B2 BaS | r2SCAN+rVV10 | volumetric mass density 5.08 g/cc | formation energy ΔE$_{cp}$ relative to the most competing phases 158 meV/atom | cohesive energy per atom 4.94 eV per atom; vs observed: BaS (Fm-3m): density = 4.25 g/cm³ (given as specific gravity), cohesive energy = 217.6 kcal/mol (experimental atomization energy per formula unit)
monoclinic beryllium gallium rhenium oxide (BeGaReO$_{6}$) (space group P2$_{1}$) | r2SCAN+rVV10 | shear modulus 24 GPa | E 60 GPa